compound, system, functional, remark, initial-state O 1s binding-energy shift (relative to its element's mean in the defect-free film) [eV], initial-state O 1s binding-energy shift (relative to the same atom without the defect) [eV]
amorphous InGaZnO4, "O atom (bonded to 1 In, 1 Ga and 2 Zn; 3.43 Å from the defect) at an O vacancy (charge +2; the missing O was bonded to 1 Ga and 3 Zn; nearest metals Zn at 2.1 Å, Zn at 2.6 Å, Zn at 2.7 Å, Ga at 2.9 Å and In at 3.5 Å)", r2SCAN, "not checked against measurements; a learned potential made the glass; without the cell's charged background, about 0.2 eV higher per unit of positive charge; with the core hole its sign may differ", 0.77, 0.06